Calculated properties

compound  symmetry  system  functional  remark  result
interstitial H near the interface of amorphous Al2O3 on β-Ga2O3(-201)  -  1.1 Å from interface 2 in a-Al2O3, bonded to 1 O for q = +1 and to 1 Ga for q = -1  HISS  one site in one model; one charge is only metastable; the H stays a proton, with its electrons on the stack's own atoms; the same calculation in HSE06 missed its lab check  transition level above valence band of β-Ga2O3 (+1/0) 5.98 eV
3C-silicon carbide  #216  Zn_{i} defect, N_defect = 1e20 cm^-3, charge state +2, free-carrier scattering omitted  PBEsol (partly with r2SCAN force constants) + T-matrix and Boltzmann transport  the same calculation in r2SCAN missed its lab check on dopants that give free carriers; the defect's scattering is probably a little low  mean phonon-defect scattering rate (2 THz) 0.68 ns⁻¹; mean phonon-defect scattering rate (3 THz) 5.6 ns⁻¹; mean phonon-defect scattering rate (4 THz) 47 ns⁻¹; mean phonon-defect scattering rate (6 THz) 190 ns⁻¹; mean phonon-defect scattering rate (8 THz) 110 ns⁻¹; mean phonon-defect scattering rate (12 THz) 120 ns⁻¹
a-SiCN:H with 39 at.% H (modeled as Si36N22C28H54)  -  reaction Si-N + HCl → Si-Cl + H-N of one molecule with one Si-N bond, one bond picked for low ETS, r = 1.77 Å, attacked Si coordination: 2 N + 2 C, leaving N coordination: 1 H + 2 Si at 116°/118° to the bond  rev-vdW-DF2 on r2SCAN+rVV10 geometries  the same calculation in r2SCAN+rVV10 missed its lab check on reaction energies; the glass is a bond-switching model; the molecule falls apart with no barrier; the attacked bond doesn't fully break  reaction energy (from the free gas and the empty glass, negative if favourable) -0.82 eV
the gas-phase dissociation TeH(OEt)⁻ → TeH + OEt⁻  -  -  ωB97M-V//ωB97X-D3(BJ)  not checked against measurements  dissociation energy at 0 K 1.12 eV
CuAl2  I4/mcm  Mo-O pair (Mo on Al's site and interstitial O), θ phase structure, 96-site supercell  r2SCAN  -  Mo-O distance (in the most stable configuration found) 3.68 Å
free-standing (111) slab of nonpolar orthorhombic (Pbcn) Hf0.5Zr0.5O2 with 5 cation layers  -  pristine surface, alternating planes of hafnium and zirconium, indexed using lattice parameters 4.9, 5.7 and 5.2 Å  one-shot HSE06 on r2SCAN+rVV10 orbitals and geometries  not checked against measurements  energy of the crystal that it was cut from relative to the bulk monoclinic (P21/c) phase 82.2 meV per cation
gas-phase reaction Si(CH3)2(N(CH3)2)2 + Si(OH)(CH3)(OSiH3)2 → Si(CH3)(OSiH3)2(OSi(CH3)2(N(CH3)2)) + HN(CH3)2  -  second reactant: a molecular model of a silanol beside a methyl; surface modeled: a low-k organosilicate  transition-state theory with Eckart tunneling on r2SCAN-D4//ωB97X-D3(BJ)  not checked against measurements; part of the path wasn't followed, so the barrier may be higher  log10 of the rate constant in cm³ molecule⁻¹ s⁻¹ (100 °C, high-pressure limit) -22.4; log10 of the rate constant in cm³ molecule⁻¹ s⁻¹ (200 °C, high-pressure limit) -21.4; log10 of the rate constant in cm³ molecule⁻¹ s⁻¹ (300 °C, high-pressure limit) -20.8; log10 of the rate constant in cm³ molecule⁻¹ s⁻¹ (400 °C, high-pressure limit) -20.4
C  Fd-3m  Mn on C's site, charge -1, no free-carrier scattering, 1e20 defects/cm³  HSE06 (partly with r2SCAN force constants) + T-matrix and Boltzmann transport  the same calculation in r2SCAN missed its lab check on dopants that give free carriers; from a small supercell, whose images affect the defect strongly  mean phonon-defect scattering rate from the mass change alone (4 THz) 0.64 ns⁻¹; mean phonon-defect scattering rate from the mass change alone (6 THz) 4.6 ns⁻¹; mean phonon-defect scattering rate from the mass change alone (8 THz) 27 ns⁻¹; mean phonon-defect scattering rate from the mass change alone (12 THz) 370 ns⁻¹; mean phonon-defect scattering rate from the mass change alone (16 THz) 97 ns⁻¹; mean phonon-defect scattering rate from the mass change alone (24 THz) 73 ns⁻¹
aqueous-phase C10H14N2O8²⁻  -  singlet, protonated at amine N ×2; ligand, in any protonation state: ethylenediaminetetraacetate  B3LYP-D4/C-PCM with no outer waters  -  highest harmonic wavenumber 3180 cm-1
gas-phase reaction GaCl3(NCMe) → GaCl3 + MeCN  -  NCMe: acetonitrile  a collision-limit estimate on r2SCAN-D4//PBE0-D3(BJ)  not checked against measurements  log10 of an upper bound on the high-pressure rate constant in s⁻¹ (200 °C) 7.5; log10 of an upper bound on the high-pressure rate constant in s⁻¹ (300 °C) 9.2; log10 of an upper bound on the high-pressure rate constant in s⁻¹ (400 °C) 10.4
adlayer of iPr-amd on Si-terminated NiSi2(111)  -  1.54 nm² cell, iPr-amd: N,N'-diisopropylacetamidinate  rev-vdW-DF2  -  work function (0.7 per nm²) 3.63 eV; mean Bader charge per adsorbate (0.7 per nm²) -0.87 e; work function (1.3 per nm²) 3.01 eV; mean Bader charge per adsorbate (1.3 per nm²) -0.92 e; work function (2.0 per nm²) 2.57 eV; mean Bader charge per adsorbate (2.0 per nm²) -0.93 e
α-aluminium oxide  #167  Sn_{Al} defect, charge state +1, free-carrier scattering neglected, defect concentration 1 × 10²⁰ cm⁻³, directionally averaged  r2SCAN + T-matrix and Boltzmann transport  this method missed its lab check on dopants that give free carriers; the defect's scattering is probably a little low  lattice thermal conductivity at 300 K (free paths limited by boundaries to 20 nm) 11.1 W/(m K); lattice thermal conductivity at 300 K (free paths limited by boundaries to 100 nm) 17.0 W/(m K); lattice thermal conductivity at 300 K (free paths limited by boundaries to 1000 nm) 24.3 W/(m K)
hydroxylated rutile SnO2(110), with 4.7 terminal OH and 4.7 bridging OH per nm², after adsorbing 1.6 HF per nm²  -  in-plane supercell area: 1.29 nm2  rev-vdW-DF2//r2SCAN+rVV10  sensitive to the slab's thickness  shift of the vacuum level from the unmodified surface (against the potential deep in the slab) -0.08 eV
a Ge dangling bond (backed by two Si and one Ge) near the interface of SiO2 on relaxed Si0.5Ge0.5(001)  -  0.5 Å into the Si0.5Ge0.5 from interface 2, total charge 0, reaction: Ge• + H2 → Ge-H + H  HISS  one path at one site in one model; the released atom ends up bonded, not free; the same calculation in HSE06 missed its lab check  reverse barrier 1.25 eV
bare C54 TiSi2(001) surface  -  reaction Ru(chd)(CO)3 → Ru(CO)3* + chd* (with further changes of bonds; Ru(chd)(CO)3 = tricarbonyl(1,3-cyclohexadiene)ruthenium), 1.57 nm² periodic slab model  RPBE//r2SCAN+rVV10  r2SCAN+rVV10 missed its lab check on barriers; a lower path may exist; includes a rearrangement of the surface; other bonds change too; the adsorbed molecule has a nearly broken bond; the slab has a lower form  activation barrier (from the adsorbed state) 0.55 eV
lead sulphide  #225  coherent twin on (111) whose composition plane is a cation layer, periodic images 31 Å apart  TASK on r2SCAN geometries  not checked against measurements; a shift away from the gap comes only from the repetition  calculated band gap narrowing 0.011 eV; valence band edge relative to the perfect crystal's -0.044 eV; conduction band edge relative to the perfect crystal's -0.054 eV
IrAl intermetallic  #221  nitrogen atoms inserted at random interstitial positions, 2.8 per 100 host lattice sites, initially placed at the site picked by a machine-learned interatomic potential  LDA on PBEsol geometries  the interstitials may not be on their most stable site; many interstitials left their starting site  density of states at the Fermi level 0.19 states/(eV atom)
a-Si3N4 with 4.3 NH2/nm² and 4.3 NH/nm²  -  reaction SiMe3(NHSiMe3) → hmds* + H* (by N-H scission, opening one of the surface's Si-N bonds; SiMe3(NHSiMe3) = hexamethyldisilazane), 1.16 nm² periodic slab model  rev-vdW-DF2//r2SCAN+rVV10  not checked against measurements; its edge-sharing tetrahedra may be unusually reactive; one patch of a glass that a learned potential made; the slab has a lower form  reaction energy (from the separated reactants to the adsorbed products, with the surface annealed) 0.06 eV
aqueous hydrolysis of the Si-O bond of Si(NH2)2(OH)-OSiH3 (SiON cluster model) assisted by H3PO4  -  associative attack at 1 molar etchant, with 3 more water molecules included explicitly  ωB97M-V/C-PCM//B3LYP-D4  this method missed its lab check  Gibbs energy of the reactant complex relative to the separated reactants (25 °C) -1.7 kJ/mol; Gibbs energy of the first intermediate relative to the separated reactants (adduct, 25 °C) -26.8 kJ/mol; Gibbs energy of the second transition state relative to the separated reactants (H transfer, 25 °C) 1.0 kJ/mol; Gibbs energy of the second intermediate relative to the separated reactants (adduct, 25 °C) -53.0 kJ/mol; Gibbs energy of the third transition state relative to the separated reactants (Si-O forms, 25 °C) -18.4 kJ/mol; Gibbs energy of the third intermediate relative to the separated reactants (adduct, 25 °C) -41.2 kJ/mol
amorphous In-Ga-Zn-O (In:Ga:Zn = 2:2:1)  -  Zn atom (bonded to 4 O; 3.16 Å from the defect) at interstitial H (charge -1; as H on metal; nearest metals In at 1.8 Å, In at 2.0 Å, Ga at 2.8 Å, In at 3.1 Å and Zn at 3.2 Å)  LAK on r2SCAN geometries  such values missed their lab check; a learned potential made the glass; usually not the lowest form at this charge  quadrupole coupling C_Q of ⁶⁷Zn 29.6 MHz
the gas-phase ion-pair formation e⁻ + Ta(tBu)F4 → Ta(tBu)F3⁺ (rearranged) + F⁻ + e⁻  -  -  B2GP-PLYP-D3(BJ)//ωB97X-D3(BJ)  not checked against measurements  thermochemical threshold energy at 0 K 9.21 eV
TiN(001)/amorphous HfO2/TiN(001) with an excess of 5.2 O atoms nm⁻²  -  N atom (bonded to 1 C at 1.32 Å, 2 Ti at 2.05 to 2.10 Å and 1 Hf at 2.28 Å; bonded to the added C; 1.2 Å outside the electrode's outer plane) at interstitial C (in the electrode's outer plane) in a stack  r2SCAN ΔSCF  atoms' shifts narrowly missed their lab check; one small model of the interface; the stack has a lower, rebuilt form; includes a wider rearrangement of the stack; atoms move off their sites  core-level N 1s binding-energy shift (relative to the same atom without the defect) 0.51 eV
gaseous ZnCl(OH)⁺  -  doublet, cation of: chloro(hydroxo)zinc  ωB97X-D3(BJ)  -  Hirshfeld charge on the Zn atom 0.79 e; Hirshfeld charge on the Cl atom -0.12 e; Hirshfeld charge on the hydroxo ligand 0.33 e; Hirshfeld spin population on the Zn atom 0.03; Hirshfeld spin population on the Cl atom 0.02; Hirshfeld spin population on the hydroxo ligand 0.96
overall reaction MoO2F2(g) + (3/2) HCHO(g) → Mo(s) + (3/2) CO2(g) + (1/2) H2O(g) + 2 HF(g)  -  -  CCSD(T) with measured sublimation enthalpies  -  reaction enthalpy at 298 K -1.45 eV